When Bi₄In₆Ba (P6̄m2, No. 187) is calculated with r2SCAN+rVV10, the volume-specific absorption cross-section σ_abs/V of a small sphere in H₂O (400–700 nm) is 9.8 μm²/μm³ and the volume-specific absorption cross-section σ_abs/V of a small sphere in H₂O (700–1350 nm) is 3.7 μm²/μm³.
When Ag₂TiHfGe₄ (P4mm, No. 99) is calculated with r2SCAN, the volume-specific absorption cross-section σ_abs/V of a small sphere in H₂O (400–700 nm) is 13 μm²/μm³ and the volume-specific absorption cross-section σ_abs/V of a small sphere in H₂O (700–1350 nm) is 3.8 μm²/μm³.
We ran r2SCAN on La₄N₂S (C2/m, No. 12) and found that its volume-specific absorption cross-section σ_abs/V of a small sphere in H₂O (400–700 nm) is 18 μm²/μm³ and its volume-specific absorption cross-section σ_abs/V of a small sphere in H₂O (700–1350 nm) is 12 μm²/μm³.
When BaY2Pt9 (R-3m) is calculated with r2SCAN, the volume-specific absorption cross-section σ_abs/V of a small sphere in H₂O (400–700 nm) is 14 μm²/μm³ and the volume-specific absorption cross-section σ_abs/V of a small sphere in H₂O (700–1350 nm) is 4.4 μm²/μm³.